Calculated properties

PET-MAD-S 1.6 (machine-learned potential) gives rhombohedral RhCsTe$_{2}$ [R-3m] a bulk modulus of 40 GPa.
HSE06+D3 gives RhClIBr [C2] a mean distance from I to its 2 nearest neighbours of 2.618 Å and a mean distance from Br to its 2 nearest neighbours of 2.483 Å.